Relaxed structures from a DFT study of a Si vacancy near the interface of SiO2 on Si(111)

They can include metastable forms and reference structures, such as a clean host or a free molecule. Learned potentials proposed many of the starting structures, and made any amorphous part.

A periodic cell (H6O85Si181), relaxed in r2SCAN:
272
Lattice="11.5491 0 0 0 13.3358 0 -0.2515 0.7446 30.4363" pbc="T T T"
Si 7.572 0.187 0.638
Si 9.522 3.615 0.569
Si 11.415 0.277 0.688
Si 1.935 3.444 0.732
Si 0.01 6.884 0.705
Si 3.73 6.92 0.704
Si 9.57 10.247 0.662
Si 1.827 10.264 0.72
Si 5.583 10.317 0.699
Si 3.755 0.382 0.769
Si 5.647 3.584 0.807
Si 7.602 6.834 0.808
Si 7.57 9.149 1.337
Si 7.62 2.449 1.389
Si 11.437 2.499 1.443
Si 1.823 12.511 1.43
Si 1.873 5.711 1.475
Si 9.588 5.8 1.479
Si 3.723 9.133 1.522
Si 11.468 9.118 1.485
Si 5.641 12.51 1.508
Si 9.512 12.464 1.461
Si 5.637 5.808 1.551
Si 3.793 2.489 1.749
Si 7.611 2.463 3.784
Si 11.438 2.489 3.824
Si 1.836 5.768 3.847
Si 9.552 5.8 3.838
Si 7.583 9.149 3.75
Si 11.441 9.128 3.843
Si 1.815 12.49 3.809
Si 9.513 12.475 3.824
Si 5.652 5.814 3.892
Si 3.731 9.132 3.876
Si 5.654 12.489 3.863
Si 3.758 2.481 4.041
Si 9.519 1.364 4.619
Si 7.605 4.691 4.597
Si 1.802 7.999 4.643
Si 5.677 8.045 4.635
Si 9.496 8.034 4.606
Si 3.723 11.37 4.635
Si 7.587 11.358 4.606
Si 11.441 11.365 4.609
Si 1.79 1.355 4.663
Si 5.707 1.358 4.679
Si 3.744 4.716 4.723
Si 11.451 4.692 4.656
Si 1.792 1.356 7.022
Si 5.688 1.357 7.025
Si 9.511 1.37 6.989
Si 7.597 4.702 6.964
Si 11.436 4.701 7.011
Si 1.789 8.007 7.013
Si 5.671 8.039 6.999
Si 9.495 8.036 6.985
Si 3.73 11.366 6.998
Si 7.594 11.364 6.977
Si 11.434 11.368 6.975
Si 3.737 4.711 7.055
Si 7.601 0.246 7.8
Si 11.415 0.244 7.802
Si 3.737 0.255 7.792
Si 1.802 3.586 7.799
Si 5.68 3.592 7.771
Si 9.504 3.595 7.781
Si 3.736 6.936 7.803
Si 7.583 6.915 7.8
Si 11.394 6.913 7.827
Si 1.797 10.242 7.766
Si 5.666 10.262 7.775
Si 9.513 10.259 7.783
Si 1.797 3.595 10.148
Si 5.68 3.597 10.116
Si 9.494 3.605 10.142
Si 1.795 10.235 10.123
Si 5.675 10.259 10.132
Si 3.735 0.258 10.16
Si 7.589 0.261 10.161
Si 11.412 0.25 10.165
Si 3.728 6.928 10.154
Si 7.571 6.917 10.179
Si 11.365 6.904 10.216
Si 9.517 10.272 10.154
Si 3.748 2.511 10.895
Si 7.588 2.494 10.941
Si 11.409 2.488 10.919
Si 1.788 5.823 10.925
Si 5.64 5.793 10.948
Si 3.738 9.156 10.901
Si 7.6 9.157 10.942
Si 1.796 12.455 10.903
Si 5.668 12.472 10.933
Si 11.421 9.141 10.968
Si 9.486 12.488 10.989
Si 9.427 5.775 11.073
Si 3.763 2.541 13.239
Si 3.746 9.152 13.245
Si 7.573 2.51 13.302
Si 11.412 2.501 13.267
Si 1.752 5.839 13.274
Si 5.603 5.77 13.311
Si 11.416 9.138 13.339
Si 7.616 9.158 13.307
Si 1.791 12.444 13.25
Si 5.666 12.449 13.291
Si 9.462 12.517 13.366
Si 9.331 5.722 13.507
Si 1.836 1.375 13.858
Si 5.664 1.355 13.984
Si 5.674 8.023 13.976
Si 3.731 11.355 14.048
Si 11.396 4.716 14.08
Si 1.842 8.055 14.067
Si 11.385 11.387 14.096
Si 9.499 1.433 14.151
Si 3.64 4.751 14.152
Si 9.492 7.994 14.151
Si 7.565 11.356 14.202
Si 7.31 4.584 14.444
Si 1.946 1.376 16.141
Si 5.764 1.493 16.304
Si 5.887 7.926 16.281
Si 0.051 4.789 16.41
Si 1.983 8.139 16.417
Si 3.825 11.374 16.395
Si 9.544 1.629 16.536
Si 9.62 8.011 16.516
Si 11.39 11.469 16.453
Si 3.802 4.8 16.568
Si 7.595 11.386 16.622
Si 5.979 3.841 16.72
Si 3.863 13.652 17.04
Si 0.03 0.429 17.081
Si 1.816 10.385 17.124
Si 1.881 3.476 17.181
Si 7.779 6.654 17.169
Si 0.095 7.01 17.197
Si 7.63 13.728 17.194
Si 9.6 4.005 17.335
Si 3.956 7.095 17.296
Si 5.667 10.111 17.267
Si 9.544 10.219 17.324
O 6.469 4.102 18.299
H 3.812 13.692 18.519
O 0.508 0.538 18.665
O 7.149 6.581 18.719
O 7.419 0.569 18.825
O 1.613 3.029 18.764
O 1.664 10.381 18.756
O 4.206 7.434 18.92
O 5.329 9.837 18.88
O 9.967 3.962 18.961
O 9.602 9.947 18.961
Si 6.729 5.199 19.495
Si 0.235 6.885 19.536
Si 1.213 1.68 19.575
Si 4.602 8.731 19.849
H 1.269 5.889 19.895
O 10.321 6.35 20.102
O 8.043 11.694 20.053
O 0.668 8.342 20.161
Si 1.675 9.623 20.174
Si 8.053 13.3 20.168
O 2.529 1.067 20.287
Si 9.637 4.873 20.272
O 9.549 0.525 20.371
O 8.022 4.844 20.392
Si 8.956 10.4 20.372
O 5.445 5.267 20.508
O 3.211 9.237 20.501
O 0.15 1.982 20.749
O 5.588 8.47 21.127
O 8.041 9.267 21.065
O 1.195 10.701 21.27
O 10.116 10.76 21.414
O 7.213 13.737 21.442
Si 10.665 0.95 21.452
O 4.781 1.342 21.536
O 10.191 4.263 21.64
Si 3.184 1.425 21.711
O -0.115 12.953 21.936
Si 6.757 9.151 22.045
Si -0.07 11.34 22.028
Si 5.265 5.45 22.128
O 2.753 2.926 22.154
Si 6.029 0.824 22.41
O 1.435 6.694 22.529
O 6.675 6.084 22.587
O 3.987 6.359 22.609
O 6.33 10.607 22.604
O 10.059 1.826 22.681
Si 10.496 3.378 22.943
O 5.204 4.048 22.934
H 0.646 7.087 22.91
O 2.668 13.74 22.866
O 0.491 3.465 23.31
O 5.544 12.933 23.311
O 6.601 1.938 23.412
O 7.127 8.376 23.437
Si 2.636 6.291 23.544
Si 2.06 3.371 23.557
O 0.011 10.888 23.564
Si 6.045 11.53 23.895
Si 7.03 6.848 23.957
Si 6.003 3.258 24.093
O 2.589 4.777 24.089
O 9.759 3.994 24.225
Si 2.298 0.676 24.43
O 8.425 6.297 24.598
O 2.39 2.264 24.685
O 0.774 13.587 24.698
O 7.24 4.034 24.751
O 4.838 10.992 24.819
O 2.42 7.156 24.919
O 2.313 10.861 24.939
O 7.341 11.732 24.858
H 9.882 13.053 24.867
O 5.796 6.557 24.996
Si 0.73 10.576 24.964
Si 8.642 4.746 25.078
O 4.991 2.914 25.304
O 0.596 9.004 25.253
O 3.34 13.214 25.372
Si 3.564 11.624 25.591
Si 11.12 13.041 25.64
Si 1.511 7.92 26.029
O 0.035 11.532 26.069
Si 7.555 11.966 26.451
O 9.018 4.653 26.647
Si 5.745 6.249 26.597
O 7.549 13.535 26.828
Si 5.076 3.254 26.885
O 0.391 7.12 26.921
O 8.96 11.286 26.888
O 10.935 13.963 26.944
O 5.819 4.692 27.017
O 7.046 7.034 27.107
O 2.513 8.584 27.12
O 4.377 6.781 27.24
O 3.768 11.402 27.183
O 6.38 11.26 27.28
O 5.895 2.094 27.641
O 3.627 3.318 27.574
O 10.903 3.155 27.787
O 10.657 9.359 27.769
Si 7.278 1.335 27.947
O 1.547 1.781 27.903
O 8.456 2.409 27.866
Si 9.39 3.711 27.911
Si -0.052 1.665 28.032
O 9.49 7.037 28.023
Si 10.935 7.767 28.031
Si 3.777 8.068 27.992
O 4.926 9.198 28.026
Si 5.033 10.809 28.008
Si 9.334 10.255 28.075
O 8.092 9.22 28.231
Si 7.991 7.607 28.252
Si 2.678 2.634 28.68
O 9.216 4.45 29.345
O 7.238 14.044 29.435
O 11.071 1.09 29.48
O 0.008 7.584 29.507
O 3.356 7.678 29.493
O 9.485 11.084 29.452
O 5.056 11.328 29.527
O 3.499 1.572 29.604
O 1.972 3.809 29.571
O 7.303 7.19 29.639
H 1.591 10.96 29.663
H 5.23 4.333 29.762

A periodic cell (H6O85Si181), relaxed in r2SCAN:
272
Lattice="11.5491 0 0 0 13.3358 0 -0.2515 0.7446 30.4363" pbc="T T T"
Si 9.529 3.614 0.511
Si 7.597 0.196 0.627
Si 11.421 0.267 0.693
Si 1.944 3.435 0.725
Si 0.018 6.88 0.712
Si 3.739 6.923 0.724
Si 9.574 10.237 0.674
Si 1.836 10.258 0.731
Si 5.591 10.312 0.708
Si 3.769 0.375 0.774
Si 5.652 3.582 0.808
Si 7.608 6.832 0.819
Si 7.634 2.456 1.374
Si 11.437 2.498 1.423
Si 7.575 9.143 1.354
Si 1.833 12.508 1.435
Si 1.881 5.703 1.478
Si 9.597 5.787 1.467
Si 3.731 9.133 1.541
Si 11.476 9.113 1.495
Si 5.662 12.511 1.5
Si 9.52 12.456 1.47
Si 5.645 5.803 1.562
Si 3.8 2.484 1.751
Si 7.623 2.461 3.777
Si 11.442 2.486 3.812
Si 9.559 5.787 3.832
Si 7.588 9.141 3.766
Si 1.823 12.485 3.815
Si 9.521 12.469 3.833
Si 1.843 5.761 3.852
Si 5.659 5.807 3.903
Si 3.739 9.128 3.893
Si 11.449 9.122 3.854
Si 5.668 12.486 3.859
Si 3.764 2.475 4.044
Si 9.527 1.36 4.619
Si 7.613 4.684 4.602
Si 9.503 8.022 4.61
Si 3.735 11.368 4.64
Si 7.595 11.353 4.614
Si 11.45 11.36 4.619
Si 1.793 1.353 4.662
Si 5.718 1.355 4.675
Si 3.749 4.708 4.734
Si 11.457 4.684 4.658
Si 1.809 7.991 4.653
Si 5.683 8.036 4.651
Si 1.796 1.351 7.025
Si 5.696 1.351 7.024
Si 9.518 1.365 6.992
Si 7.604 4.693 6.972
Si 11.441 4.691 7.016
Si 1.795 7.997 7.024
Si 5.675 8.027 7.016
Si 9.501 8.022 6.991
Si 3.739 11.361 7.004
Si 7.601 11.358 6.986
Si 11.442 11.362 6.987
Si 3.741 4.701 7.067
Si 7.608 0.241 7.805
Si 11.421 0.24 7.813
Si 3.743 0.25 7.794
Si 1.804 3.578 7.812
Si 5.687 3.582 7.78
Si 9.51 3.588 7.793
Si 3.738 6.923 7.823
Si 7.589 6.903 7.813
Si 11.4 6.902 7.836
Si 1.807 10.234 7.775
Si 9.52 10.247 7.786
Si 5.674 10.254 7.782
Si 5.686 3.584 10.128
Si 1.806 10.225 10.133
Si 5.684 10.249 10.138
Si 11.415 0.248 10.18
Si 3.74 0.251 10.163
Si 7.595 0.256 10.168
Si 1.797 3.586 10.164
Si 9.499 3.598 10.157
Si 3.726 6.912 10.179
Si 7.575 6.902 10.193
Si 11.37 6.891 10.227
Si 9.523 10.256 10.157
Si 3.751 2.502 10.904
Si 3.751 9.144 10.913
Si 7.607 9.142 10.949
Si 1.801 12.447 10.908
Si 5.673 12.464 10.935
Si 7.595 2.487 10.96
Si 11.409 2.487 10.95
Si 1.782 5.807 10.959
Si 5.643 5.778 10.964
Si 11.429 9.129 10.972
Si 9.489 12.473 10.986
Si 9.435 5.766 11.093
Si 3.762 2.53 13.249
Si 7.578 2.499 13.328
Si 11.405 2.499 13.308
Si 1.735 5.816 13.318
Si 5.603 5.755 13.329
Si 3.765 9.137 13.256
Si 7.621 9.136 13.314
Si 11.426 9.123 13.342
Si 1.795 12.435 13.254
Si 5.67 12.44 13.292
Si 9.464 12.49 13.359
Si 9.336 5.718 13.531
Si 1.834 1.367 13.867
Si 5.662 1.344 13.992
Si 5.687 8 14.009
Si 3.736 11.345 14.047
Si 1.856 8.048 14.068
Si 11.389 11.37 14.088
Si 9.498 1.393 14.163
Si 3.637 4.737 14.169
Si 11.377 4.707 14.173
Si 9.502 7.989 14.169
Si 7.565 11.333 14.195
Si 7.316 4.578 14.453
Si 1.936 1.38 16.147
Si 5.764 1.485 16.312
Si 5.951 7.846 16.316
Si 2.058 8.175 16.407
Si 3.853 11.376 16.391
Si 11.4 11.456 16.44
Si 0.036 4.865 16.529
Si 9.661 8.043 16.534
Si 9.491 1.451 16.562
Si 3.783 4.779 16.586
Si 7.575 11.318 16.61
Si 5.959 3.824 16.751
Si 3.862 13.659 17.04
Si 1.843 10.41 17.111
Si 0.039 13.733 17.089
O 9.105 2.938 17.225
Si 1.858 3.471 17.211
Si 0.167 7.106 17.212
Si 7.56 13.613 17.198
Si 7.904 6.619 17.277
Si 3.982 7.074 17.313
Si 5.668 10.049 17.256
Si 9.551 10.228 17.332
Si 9.551 4.482 17.641
O 6.457 4.158 18.308
H 3.819 13.685 18.519
O 0.561 0.468 18.663
O 1.684 10.423 18.741
O 7.346 0.5 18.824
O 1.627 2.981 18.787
O 7.144 6.634 18.784
O 4.185 7.438 18.941
O 5.329 9.826 18.875
O 9.59 9.938 18.969
Si 6.713 5.234 19.523
Si 1.251 1.613 19.577
Si 0.232 6.992 19.551
H 1.232 5.971 19.942
Si 4.59 8.742 19.856
Si 9.62 4.973 20.048
O 10.284 6.486 20.06
O 8.038 11.669 20.085
O 0.657 8.438 20.198
Si 1.684 9.701 20.176
Si 8.034 13.275 20.16
O 9.535 0.516 20.297
O 2.564 1.016 20.301
O 8.024 4.83 20.39
Si 8.954 10.376 20.389
O 5.433 5.285 20.535
O 3.209 9.283 20.505
O 0.165 1.918 20.723
O 5.566 8.492 21.141
O 8.03 9.258 21.096
O 1.21 10.808 21.248
O 10.309 4.221 21.306
Si 10.617 0.951 21.414
O 10.129 10.719 21.418
O 7.234 13.734 21.453
O 4.801 1.354 21.557
Si 3.203 1.413 21.723
Si -0.084 11.352 22.036
O 11.332 12.962 21.991
O 2.745 2.915 22.132
Si 6.729 9.181 22.059
Si 5.251 5.477 22.153
Si 6.062 0.853 22.423
O 9.981 1.906 22.564
O 6.656 6.126 22.608
O 3.968 6.38 22.621
O 1.419 6.793 22.558
O 6.311 10.654 22.592
Si 10.471 3.459 22.723
O 2.678 13.738 22.882
O 5.197 4.079 22.963
H 0.673 7.249 22.955
O 0.443 3.484 23.205
O 6.652 1.993 23.383
O 5.584 12.988 23.361
Si 2.004 3.38 23.504
Si 2.613 6.316 23.549
O 7.057 8.428 23.473
O 0.035 10.862 23.556
O 9.683 4.195 23.913
Si 6.052 11.558 23.904
O 2.523 4.788 24.04
Si 6.988 6.897 23.982
Si 6.026 3.282 24.097
Si 2.276 0.692 24.434
O 8.389 6.375 24.623
O 2.318 2.289 24.657
O 0.759 13.573 24.694
O 7.253 4.066 24.769
O 4.836 11.036 24.824
O 7.356 11.712 24.865
H 9.869 13.044 24.868
Si 8.667 4.804 24.985
O 5.761 6.574 25.019
O 2.435 7.139 24.954
Si 0.741 10.568 24.965
O 2.319 10.876 24.957
O 5.013 2.889 25.295
O 0.616 8.994 25.253
O 3.317 13.247 25.395
Si 3.562 11.657 25.605
Si 11.11 13.025 25.639
Si 1.518 7.912 26.048
O 0.023 11.515 26.062
O 9.169 4.633 26.517
Si 7.564 11.963 26.455
Si 5.732 6.235 26.615
O 7.56 13.536 26.816
Si 5.072 3.229 26.878
O 0.39 7.114 26.93
O 8.966 11.286 26.901
O 5.801 4.673 27.016
O 10.933 13.937 26.95
O 7.048 6.992 27.125
O 2.511 8.581 27.142
O 3.776 11.424 27.194
O 4.376 6.769 27.281
O 6.386 11.269 27.29
O 5.886 2.073 27.647
O 3.615 3.284 27.553
O 8.44 2.454 27.755
O 10.927 3.125 27.787
Si 9.424 3.717 27.837
O 10.655 9.35 27.774
Si 7.297 1.351 27.92
O 1.554 1.736 27.925
Si -0.046 1.632 28.04
O 9.49 7.025 28.033
Si 10.934 7.759 28.039
Si 3.782 8.072 28.008
O 4.93 9.203 28.011
Si 5.038 10.813 28.011
Si 9.331 10.243 28.08
O 8.087 9.207 28.213
Si 7.989 7.595 28.256
Si 2.684 2.611 28.68
O 9.22 4.446 29.281
O 7.312 0.748 29.419
O 11.06 1.061 29.485
O 0.012 7.581 29.513
O 3.366 7.703 29.515
O 9.477 11.061 29.463
O 5.062 11.315 29.536
O 3.518 1.564 29.609
O 1.984 3.794 29.565
O 7.301 7.196 29.649
H 1.604 10.949 29.675
H 5.226 4.339 29.763

A periodic cell (H6O85Si181), relaxed in r2SCAN:
272
Lattice="11.5491 0 0 0 13.3358 0 -0.2515 0.7446 30.4363" pbc="T T T"
Si 7.588 0.219 0.633
Si 9.54 3.643 0.567
Si 11.429 0.306 0.682
Si 1.956 3.474 0.729
Si 0.029 6.914 0.72
Si 3.751 6.948 0.714
Si 1.846 10.294 0.714
Si 9.585 10.276 0.662
Si 5.598 10.351 0.692
Si 3.774 0.414 0.765
Si 5.669 3.617 0.808
Si 7.615 6.866 0.823
Si 7.585 9.184 1.34
Si 7.64 2.479 1.389
Si 11.458 2.529 1.439
Si 1.841 12.544 1.42
Si 1.894 5.739 1.482
Si 9.606 5.828 1.483
Si 3.743 9.166 1.515
Si 11.487 9.152 1.484
Si 5.66 12.543 1.506
Si 9.528 12.494 1.458
Si 5.655 5.836 1.565
Si 3.815 2.52 1.747
Si 7.636 2.495 3.784
Si 11.464 2.52 3.821
Si 9.578 5.83 3.842
Si 7.609 9.185 3.754
Si 11.47 9.162 3.84
Si 1.839 12.526 3.799
Si 9.537 12.507 3.82
Si 1.866 5.797 3.853
Si 5.678 5.845 3.903
Si 3.762 9.17 3.865
Si 5.681 12.526 3.861
Si 3.785 2.513 4.041
Si 9.545 1.394 4.614
Si 7.632 4.721 4.602
Si 1.839 8.035 4.628
Si 5.703 8.081 4.632
Si 9.525 8.067 4.603
Si 3.749 11.408 4.625
Si 7.612 11.396 4.611
Si 11.468 11.399 4.601
Si 1.817 1.389 4.661
Si 5.735 1.394 4.683
Si 3.773 4.745 4.734
Si 11.478 4.721 4.657
Si 1.824 1.39 7.021
Si 5.72 1.398 7.032
Si 9.542 1.401 6.983
Si 7.629 4.733 6.968
Si 11.471 4.73 7.013
Si 1.841 8.047 6.992
Si 5.702 8.078 6.993
Si 9.533 8.069 6.981
Si 3.76 11.41 6.986
Si 7.622 11.408 6.985
Si 11.468 11.403 6.965
Si 3.774 4.742 7.066
Si 3.768 0.294 7.794
Si 7.632 0.291 7.817
Si 11.446 0.276 7.795
Si 1.837 3.618 7.805
Si 5.718 3.627 7.796
Si 9.535 3.621 7.78
Si 3.776 6.968 7.806
Si 7.613 6.952 7.786
Si 11.455 6.955 7.795
Si 1.835 10.279 7.753
Si 5.69 10.303 7.766
Si 9.547 10.296 7.769
Si 5.723 3.635 10.15
Si 9.531 3.631 10.138
Si 1.838 10.276 10.108
Si 5.693 10.303 10.12
Si 9.554 10.307 10.135
Si 3.769 0.298 10.163
Si 7.622 0.315 10.188
Si 11.443 0.279 10.157
Si 1.839 3.623 10.155
Si 3.778 6.955 10.16
Si 7.61 6.959 10.158
Si 11.459 6.952 10.168
Si 3.787 2.545 10.916
Si 11.446 2.513 10.914
Si 1.849 5.843 10.949
Si -0.082 9.182 10.94
Si 3.768 9.182 10.904
Si 7.622 9.204 10.896
Si 1.83 12.49 10.897
Si 5.698 12.511 10.941
Si 7.629 2.547 11.009
Si 5.691 5.837 10.976
Si 9.523 5.841 10.956
Si 9.518 12.516 10.982
Si 7.639 9.219 13.243
Si 1.823 12.482 13.244
Si -0.1 2.52 13.26
Si 3.802 2.571 13.266
Si 1.857 5.837 13.315
Si 9.515 5.857 13.321
Si -0.067 9.191 13.308
Si 3.768 9.181 13.252
Si 5.702 12.508 13.302
Si 7.636 2.603 13.405
Si 5.68 5.841 13.353
Si 9.491 12.533 13.355
Si 1.869 1.402 13.878
Si 5.699 1.417 14.036
Si 5.723 8.097 13.999
Si 3.757 11.384 14.038
Si -0.091 4.736 14.057
Si 1.867 8.061 14.086
Si 9.532 8.088 14.057
Si 11.423 11.416 14.087
Si 9.548 1.434 14.153
Si 3.754 4.749 14.231
Si 7.585 11.386 14.202
Si 7.601 4.847 14.299
Si 1.902 1.345 16.163
Si 5.926 8.063 16.305
Si 5.651 1.256 16.356
Si -0.084 4.716 16.4
Si 1.897 7.995 16.443
Si 9.323 7.983 16.378
Si 3.72 11.269 16.376
Si 11.368 11.361 16.443
Si 9.566 1.444 16.534
Si 7.562 11.358 16.634
Si 3.765 4.69 16.678
Si 7.487 4.713 16.758
Si 1.751 10.229 17.123
Si 3.737 13.492 17.066
Si 0.03 13.638 17.102
Si 1.77 3.469 17.187
Si 11.392 6.933 17.157
Si 7.603 13.644 17.207
Si 5.66 3.38 17.266
Si 9.575 3.704 17.341
Si 4.032 7.018 17.31
Si 9.474 10.13 17.291
Si 5.601 10.151 17.305
O 6.96 5.682 18.107
H 3.726 13.54 18.546
O 0.501 0.478 18.683
O 7.436 0.55 18.833
O 1.502 3.014 18.766
O 1.621 10.306 18.756
O 5.923 3.456 18.924
O 4.282 7.417 18.91
O 5.249 9.879 18.918
O 9.561 9.871 18.933
O 9.86 3.832 18.975
Si 6.522 4.87 19.499
Si 0.096 6.822 19.487
Si 1.178 1.65 19.579
H 1.167 5.841 19.788
Si 4.57 8.721 19.864
O 8.046 11.665 20.028
O 10.219 6.248 20.1
O 0.564 8.269 20.118
Si 1.606 9.524 20.165
Si 8.047 13.268 20.18
O 2.529 1.09 20.267
Si 9.506 4.783 20.251
Si 8.939 10.358 20.345
O 7.89 4.814 20.357
O 9.535 13.831 20.414
O 5.368 5.396 20.533
O 3.134 9.111 20.492
O 0.135 1.934 20.774
O 8.007 9.25 21.056
O 5.552 8.503 21.152
O 1.162 10.602 21.277
O 10.1 10.709 21.39
O 7.188 13.685 21.448
Si 10.664 0.9 21.488
O 4.773 1.347 21.528
O 10.018 4.164 21.633
Si 3.178 1.448 21.694
O -0.112 12.891 21.928
Si -0.091 11.278 22.024
O 2.752 2.949 22.136
Si 6.737 9.173 22.058
Si 5.248 5.521 22.153
Si 6.02 0.838 22.404
O 1.44 6.764 22.534
O 6.678 6.122 22.595
O 6.324 10.64 22.606
O 10.09 1.766 22.739
O 3.986 6.429 22.666
O 2.648 13.766 22.847
Si 10.457 3.347 22.94
O 5.194 4.1 22.932
H 0.625 7.105 22.907
O 0.466 3.532 23.214
O 5.538 12.975 23.345
O 6.605 1.985 23.363
Si 2.025 3.403 23.518
O 7.125 8.41 23.454
Si 2.619 6.329 23.562
O -0.019 10.852 23.568
Si 6.037 11.559 23.902
Si 7.044 6.877 23.964
Si 6 3.289 24.071
O 2.555 4.802 24.067
O 9.758 3.967 24.246
Si 2.265 0.699 24.407
O 8.442 6.309 24.589
O 2.323 2.292 24.655
O 7.235 4.056 24.744
O 0.745 13.588 24.668
O 4.824 11.022 24.819
O 2.298 10.88 24.937
O 7.339 11.747 24.86
H 9.856 13.064 24.882
O 5.815 6.588 25.008
O 2.406 7.163 24.953
Si 0.716 10.582 24.969
Si 8.644 4.755 25.075
O 4.99 2.925 25.282
O 0.589 9.015 25.284
O 3.306 13.244 25.359
Si 3.546 11.655 25.585
Si 11.106 13.056 25.635
Si 1.503 7.932 26.058
O 0.023 11.549 26.066
Si 7.556 11.985 26.451
O 9.017 4.679 26.646
Si 5.754 6.268 26.603
O 7.561 13.554 26.828
Si 5.077 3.267 26.863
O 0.385 7.128 26.946
O 8.957 11.298 26.889
O 10.948 13.985 26.937
O 5.816 4.706 27.004
O 7.058 7.04 27.125
O 2.507 8.598 27.146
O 4.389 6.808 27.246
O 3.761 11.439 27.178
O 6.376 11.286 27.277
O 5.9 2.11 27.621
O 3.629 3.332 27.556
O 10.91 3.179 27.777
O 10.656 9.375 27.781
Si 7.285 1.358 27.939
O 1.554 1.803 27.912
O 8.461 2.433 27.859
Si 9.396 3.734 27.906
Si -0.047 1.688 28.027
Si 3.784 8.089 28.001
O 4.919 9.233 28.028
Si 5.025 10.843 28.003
O 9.493 7.054 28.06
Si 10.936 7.785 28.053
Si 9.334 10.273 28.08
O 8.091 9.239 28.24
Si 7.992 7.626 28.27
Si 2.69 2.659 28.676
O 9.228 4.469 29.344
O 7.244 0.741 29.432
O 11.069 1.116 29.475
O 0.025 7.613 29.523
O 3.38 7.692 29.505
O 9.49 11.109 29.452
O 5.06 11.367 29.522
O 3.519 1.604 29.601
O 1.995 3.841 29.567
O 7.298 7.218 29.657
H 1.609 10.989 29.658
H 5.253 4.372 29.762
